Simulation summary

Crystal & Symmetry & System & Method & Remark & Surface energy [J/m²] \\
\hline
Cu$_{2}$SnS$_{2}$Se & Cmc2$_{1}$, no. 36 & (110) slab, 17.3 Å film & optB86b-vdW & doubtful: it includes the strain energy of another functional's geometry & 0.55 \\
InGaAlAs3 & P3m1 & (11-20) surface, 10.3 Å film & PET-MAD-S 1.6 (machine-learned potential) & - & 0.64 \\
TiMo$_{3}$Ga$_{2}$C$_{2}$ (titanium molybdenum gallium carbide) & P3m1, no. 156 & (11$\bar{2}$0) slab, 7.6 Å film & r2SCAN+D3(BJ)-ATM & doubtful: it includes the strain energy of another functional's geometry & 2.66 \\
Cs$_{2}$UO$_{4}$ (cesium uranium oxide) & I4/mmm, no. 139 & (100) slab, 10.9 Å film & PBEsol & - & 0.50 \\